Simulation summary

[r²SCAN+rVV10] pristine TiN(100), Br atom (bonded to Ti of the surface) of reacted SiBr4 (split into Br3Si (on Ti) and Br (on Ti)), surface coverage 0.86 nm⁻² (remark: other products may be lower): Br–Ti bond length to the surface = 2.51 Å, vertical position with respect to the top non-H surface atom prior to adsorption = 2.6 Å